First-principles data

At the DFT (r2SCAN) level, CoH₆Tb (R-3m) shows an avg. Bader vol. (Tb) of 15.1 Å3, an avg. Bader vol. (Co) of 10.6 Å3 and an avg. Bader vol. (H) of 5.5 Å3.